DFT results

r2SCAN+rVV10 with HSE06 band edges predicts that a Zn-on-Al substitution in ordered AlSb$_{0.5}$As$_{0.5}$ (space group #115) (chemically ordered alloy, elemental reservoirs (Δμ$_{i}$ = 0 for all species)) (remark: not checked against measurements) has an energy of defect formation with the Fermi level at the gap centre of 0.70 eV and a favoured charge state with the Fermi energy at the middle of the band gap of -1 e.